DFT-PBE predicts that R8 elemental silicon in R-3 (+1% uniaxial strain along [0001], other dimensions held) (remark: without LO-TO splitting) has a highest-frequency Γ mode without LO–TO splitting of 465 cm^-1. In experiments on unstrained Si (diamond, Fd-3m), the highest zone-centre phonon is 519 cm⁻¹ (Raman spectroscopy).

PET-OMat-S (machine-learned potential) predicts that HgMgS2 in P3m1 (remark: without LO-TO splitting) has a highest-frequency Γ mode without LO–TO splitting of 313 cm^-1.

MACE-MPA-0 (machine-learned potential) gives SrMg2 in P63/mmc (remark: without LO-TO splitting) a highest-frequency Γ mode without LO–TO splitting of 219 cm^-1.

PET-OMat-S (machine-learned potential) predicts that InGa3N3As in Cm (remark: without LO-TO splitting) has a highest-frequency Γ mode without LO–TO splitting of 567 cm^-1.